When N on O's site next to interstitial Li in monoclinic HfO2 [P21/c] is calculated with DFT (r2SCAN) (remark: some electrons of N_O–Li_i(-2) may be the host's own; some electrons of Li_i(-1) may be the host's own), the binding energy (positive if they attract) (N_O(-1) + Li_i(-1) → N_O–Li_i(-2)) is -0.05 eV.